surface-bound WF5 on silicon-terminated tetragonal WSi2(112) | detailed balance with unit sticking on RPBE//rev-vdW-DF2 (remark: the same calculation in rev-vdW-DF2 missed its lab check on binding energies; some starts fell apart, so it may be short-lived) | log10 of the desorption rate constant in s⁻¹ (200 °C) 4.6 | log10 of the desorption rate constant in s⁻¹ (300 °C) 7.0 | log10 of the desorption rate constant in s⁻¹ (400 °C) 8.7
SiHI3 adsorbed on the Si-terminated TaSi2(10-12) surface | detailed balance with unit sticking on rev-vdW-DF2 (remark: this method missed its lab check on binding energies) | log10 of the desorption rate constant in s⁻¹ (200 °C) 10.4 | log10 of the desorption rate constant in s⁻¹ (300 °C) 11.5 | log10 of the desorption rate constant in s⁻¹ (400 °C) 12.3
HCN surface species on ScSi(010) with Sc and Si in the topmost layer (axis lengths c < a < b) | detailed balance with unit sticking on optB88-vdW//rev-vdW-DF2 (remark: the same calculation in rev-vdW-DF2 missed its lab check on binding energies) | log10 of the desorption rate constant in s⁻¹ (200 °C) -3.0 | log10 of the desorption rate constant in s⁻¹ (300 °C) 0.3 | log10 of the desorption rate constant in s⁻¹ (400 °C) 2.7
adsorbed NHNH on Mo(111) | detailed balance with unit sticking on r²SCAN+rVV10//rev-vdW-DF2 (remark: the same calculation in rev-vdW-DF2 missed its lab check on binding energies) | log10 of the desorption rate constant in s⁻¹ (200 °C) -17.3 | log10 of the desorption rate constant in s⁻¹ (300 °C) -11.3 | log10 of the desorption rate constant in s⁻¹ (400 °C) -7.2
Pt(CH2CHCH2)2 on the silicon-terminated PtSi(011) surface, Miller index referred to axes b < a < c | detailed balance with unit sticking on optB88-vdW//rev-vdW-DF2 (remark: the same calculation in rev-vdW-DF2 missed its lab check on binding energies) | log10 of the desorption rate constant in s⁻¹ (200 °C) -23.3 | log10 of the desorption rate constant in s⁻¹ (300 °C) -16.2 | log10 of the desorption rate constant in s⁻¹ (400 °C) -11.2
C2H6 adsorbed on C49 TiSi2(021) with Si termination (a < c < b setting) | detailed balance with unit sticking on rev-vdW-DF2 (remark: this method missed its lab check on binding energies) | log10 of the desorption rate constant in s⁻¹ (200 °C) 11.9 | log10 of the desorption rate constant in s⁻¹ (300 °C) 12.1 | log10 of the desorption rate constant in s⁻¹ (400 °C) 12.2
SiBr2Cl2 adsorbed on Si-terminated tetragonal MoSi2(112) | detailed balance with unit sticking on optB88-vdW//rev-vdW-DF2 (remark: the same calculation in rev-vdW-DF2 missed its lab check on binding energies) | log10 of the desorption rate constant in s⁻¹ (200 °C) 11.2 | log10 of the desorption rate constant in s⁻¹ (300 °C) 12.1 | log10 of the desorption rate constant in s⁻¹ (400 °C) 12.7
adsorbed AlHCl2 on Rh(111) | detailed balance with unit sticking on r²SCAN+rVV10//rev-vdW-DF2 (remark: the same calculation in rev-vdW-DF2 missed its lab check on binding energies; the slab's lower magnetic state isn't used) | log10 of the desorption rate constant in s⁻¹ (200 °C) -18.1 | log10 of the desorption rate constant in s⁻¹ (300 °C) -12.1 | log10 of the desorption rate constant in s⁻¹ (400 °C) -7.9
SiCl3N(CH3)2 adsorbed on Ni-terminated δ-Ni2Si(100) (axes b < a < c) | detailed balance with unit sticking on rev-vdW-DF2 (remark: this method missed its lab check on binding energies) | log10 of the desorption rate constant in s⁻¹ (200 °C) 4.2 | log10 of the desorption rate constant in s⁻¹ (300 °C) 6.7 | log10 of the desorption rate constant in s⁻¹ (400 °C) 8.4
(CH3)3CNH2/TiN(100) with mixed N/Ti termination | detailed balance with unit sticking on rev-vdW-DF2 (remark: this method missed its lab check on binding energies) | log10 of the desorption rate constant in s⁻¹ (200 °C) 6.6 | log10 of the desorption rate constant in s⁻¹ (300 °C) 8.4 | log10 of the desorption rate constant in s⁻¹ (400 °C) 9.6
adsorbed RuO4 on Ru(0001) | detailed balance with unit sticking on optB88-vdW//rev-vdW-DF2 (remark: the same calculation in rev-vdW-DF2 missed its lab check on binding energies; some starts fell apart, so it may be short-lived) | log10 of the desorption rate constant in s⁻¹ (200 °C) -33.4 | log10 of the desorption rate constant in s⁻¹ (300 °C) -24.8 | log10 of the desorption rate constant in s⁻¹ (400 °C) -18.8
adsorbed O2 on Co(0001) | detailed balance with unit sticking on optB88-vdW//rev-vdW-DF2 (remark: the same calculation in rev-vdW-DF2 missed its lab check on binding energies; some starts fell apart, so it may be short-lived) | log10 of the desorption rate constant in s⁻¹ (200 °C) 7.0 | log10 of the desorption rate constant in s⁻¹ (300 °C) 8.5 | log10 of the desorption rate constant in s⁻¹ (400 °C) 9.5
SiBr3Cl adsorbed on Si-terminated TiSi(210) (axes b < c < a) | detailed balance with unit sticking on r²SCAN+rVV10//rev-vdW-DF2 (remark: the same calculation in rev-vdW-DF2 missed its lab check on binding energies) | log10 of the desorption rate constant in s⁻¹ (200 °C) 9.7 | log10 of the desorption rate constant in s⁻¹ (300 °C) 10.9 | log10 of the desorption rate constant in s⁻¹ (400 °C) 11.7
Si(CH3)3(OC(CF3)(CHC(CF3)(O))) adsorbed on Ir(111) | detailed balance with unit sticking on rev-vdW-DF2 (remark: this method missed its lab check on binding energies) | log10 of the desorption rate constant in s⁻¹ (200 °C) -1.1 | log10 of the desorption rate constant in s⁻¹ (300 °C) 2.8 | log10 of the desorption rate constant in s⁻¹ (400 °C) 5.4
CoF2 adsorbed on Si-terminated CoSi2(111) | detailed balance with unit sticking on r²SCAN+rVV10//rev-vdW-DF2 (remark: the same calculation in rev-vdW-DF2 missed its lab check on binding energies; some starts fell apart, so it may be short-lived) | log10 of the desorption rate constant in s⁻¹ (200 °C) -16.0 | log10 of the desorption rate constant in s⁻¹ (300 °C) -10.3 | log10 of the desorption rate constant in s⁻¹ (400 °C) -6.3
SiH2F2 adsorbate on Ru/Si-terminated RuSi(110) in the CsCl structure | detailed balance with unit sticking on rev-vdW-DF2 (remark: this method missed its lab check on binding energies; some starts fell apart, so it may be short-lived) | log10 of the desorption rate constant in s⁻¹ (200 °C) 0.0 | log10 of the desorption rate constant in s⁻¹ (300 °C) 2.9 | log10 of the desorption rate constant in s⁻¹ (400 °C) 4.9
C2H6 adsorbed on Si-terminated Mo5Si3(110) | detailed balance with unit sticking on r²SCAN+rVV10//rev-vdW-DF2 (remark: the same calculation in rev-vdW-DF2 missed its lab check on binding energies) | log10 of the desorption rate constant in s⁻¹ (200 °C) 11.3 | log10 of the desorption rate constant in s⁻¹ (300 °C) 11.6 | log10 of the desorption rate constant in s⁻¹ (400 °C) 11.8
Zn* on Cu(111) | detailed balance with unit sticking on rev-vdW-DF2 (remark: this method missed its lab check on binding energies) | log10 of the desorption rate constant in s⁻¹ (200 °C) 2.4 | log10 of the desorption rate constant in s⁻¹ (300 °C) 4.3 | log10 of the desorption rate constant in s⁻¹ (400 °C) 5.7
NO adsorbed on the Al-terminated θ-CuAl2(001) surface | detailed balance with unit sticking on optB88-vdW//rev-vdW-DF2 (remark: the same calculation in rev-vdW-DF2 missed its lab check on binding energies; some starts fell apart, so it may be short-lived) | log10 of the desorption rate constant in s⁻¹ (200 °C) -19.6 | log10 of the desorption rate constant in s⁻¹ (300 °C) -13.3 | log10 of the desorption rate constant in s⁻¹ (400 °C) -8.8
Al(N(CH3)2)(CH3)2 adsorbed on Al/Sc-terminated Al3Sc(111) | detailed balance with unit sticking on r²SCAN+rVV10//rev-vdW-DF2 (remark: the same calculation in rev-vdW-DF2 missed its lab check on binding energies) | log10 of the desorption rate constant in s⁻¹ (200 °C) 1.2 | log10 of the desorption rate constant in s⁻¹ (300 °C) 4.4 | log10 of the desorption rate constant in s⁻¹ (400 °C) 6.5
Al(iPr-amd)(CH3)2(ads) on CoAl(110) (Al/Co surface plane), iPr-amd: N,N'-diisopropylacetamidinate | detailed balance with unit sticking on optB88-vdW//rev-vdW-DF2 (remark: the same calculation in rev-vdW-DF2 missed its lab check on binding energies) | log10 of the desorption rate constant in s⁻¹ (200 °C) 6.9 | log10 of the desorption rate constant in s⁻¹ (300 °C) 9.5 | log10 of the desorption rate constant in s⁻¹ (400 °C) 11.3
Al(N(CH3)2)2(CH3) adsorbed on Al-terminated Al3Ta(110) | detailed balance with unit sticking on rev-vdW-DF2 (remark: this method missed its lab check on binding energies) | log10 of the desorption rate constant in s⁻¹ (200 °C) -9.1 | log10 of the desorption rate constant in s⁻¹ (300 °C) -3.9 | log10 of the desorption rate constant in s⁻¹ (400 °C) -0.3
HF adsorbed on the Si-terminated NiSi2(111) surface | detailed balance with unit sticking on r²SCAN+rVV10//rev-vdW-DF2 (remark: the same calculation in rev-vdW-DF2 missed its lab check on binding energies) | log10 of the desorption rate constant in s⁻¹ (200 °C) 11.8 | log10 of the desorption rate constant in s⁻¹ (300 °C) 12.1 | log10 of the desorption rate constant in s⁻¹ (400 °C) 12.2
adsorbed SiCl2(CH3)2 on W(110) | detailed balance with unit sticking on r²SCAN+rVV10//rev-vdW-DF2 (remark: the same calculation in rev-vdW-DF2 missed its lab check on binding energies) | log10 of the desorption rate constant in s⁻¹ (200 °C) 8.0 | log10 of the desorption rate constant in s⁻¹ (300 °C) 9.4 | log10 of the desorption rate constant in s⁻¹ (400 °C) 10.3
EtCpH on Ni(111), EtCpH: 1-ethylcyclopentadiene | detailed balance with unit sticking on r²SCAN+rVV10//rev-vdW-DF2 (remark: the same calculation in rev-vdW-DF2 missed its lab check on binding energies) | log10 of the desorption rate constant in s⁻¹ (200 °C) -2.4 | log10 of the desorption rate constant in s⁻¹ (300 °C) 1.2 | log10 of the desorption rate constant in s⁻¹ (400 °C) 3.7
Al(CH3)Cl2 adsorbed on an aluminum-terminated γ-TiAl(110) slab | detailed balance with unit sticking on r²SCAN+rVV10//rev-vdW-DF2 (remark: the same calculation in rev-vdW-DF2 missed its lab check on binding energies; the slab's lower magnetic state isn't used) | log10 of the desorption rate constant in s⁻¹ (200 °C) -2.0 | log10 of the desorption rate constant in s⁻¹ (300 °C) 1.3 | log10 of the desorption rate constant in s⁻¹ (400 °C) 3.6
Hacac adsorbed on Ni/Si-terminated NiSi(111), Hacac: acetylacetone (enol) | detailed balance with unit sticking on r²SCAN+rVV10//rev-vdW-DF2 (remark: the same calculation in rev-vdW-DF2 missed its lab check on binding energies) | log10 of the desorption rate constant in s⁻¹ (200 °C) -2.4 | log10 of the desorption rate constant in s⁻¹ (300 °C) 1.4 | log10 of the desorption rate constant in s⁻¹ (400 °C) 4.1
SiCl2 adsorbed on the Si-terminated NbSi2(10-12) surface | detailed balance with unit sticking on optB88-vdW//rev-vdW-DF2 (remark: the same calculation in rev-vdW-DF2 missed its lab check on binding energies) | log10 of the desorption rate constant in s⁻¹ (200 °C) -4.0 | log10 of the desorption rate constant in s⁻¹ (300 °C) -0.4 | log10 of the desorption rate constant in s⁻¹ (400 °C) 2.0
CH2CCH2 adsorbed on Al/Ir-terminated IrAl(110) | detailed balance with unit sticking on RPBE//rev-vdW-DF2 (remark: the same calculation in rev-vdW-DF2 missed its lab check on binding energies) | log10 of the desorption rate constant in s⁻¹ (200 °C) 9.9 | log10 of the desorption rate constant in s⁻¹ (300 °C) 11.2 | log10 of the desorption rate constant in s⁻¹ (400 °C) 12.1
PH3/CoSi(100) with mixed Co/Si termination | detailed balance with unit sticking on rev-vdW-DF2 (remark: this method missed its lab check on binding energies) | log10 of the desorption rate constant in s⁻¹ (200 °C) -0.6 | log10 of the desorption rate constant in s⁻¹ (300 °C) 2.2 | log10 of the desorption rate constant in s⁻¹ (400 °C) 4.2
dmbd adsorbed on Al-terminated RuAl(100), dmbd: 2,3-dimethylbutadiene | detailed balance with unit sticking on rev-vdW-DF2 (remark: this method missed its lab check on binding energies) | log10 of the desorption rate constant in s⁻¹ (200 °C) -3.0 | log10 of the desorption rate constant in s⁻¹ (300 °C) 0.6 | log10 of the desorption rate constant in s⁻¹ (400 °C) 3.2
MoO2 adsorbed on the Si-terminated Mo3Si(110) surface | detailed balance with unit sticking on RPBE//rev-vdW-DF2 (remark: the same calculation in rev-vdW-DF2 missed its lab check on binding energies) | log10 of the desorption rate constant in s⁻¹ (200 °C) -30.3 | log10 of the desorption rate constant in s⁻¹ (300 °C) -21.8 | log10 of the desorption rate constant in s⁻¹ (400 °C) -15.8